DFT results

Formula & Space group & Method & Remark & Maximum zone-center phonon frequency (no LO-TO splitting) [cm-1] \\
\hline
MoYN3 & Ama2, #40 & PET-OMAD-S (machine-learned potential) & without LO-TO splitting & 899 \\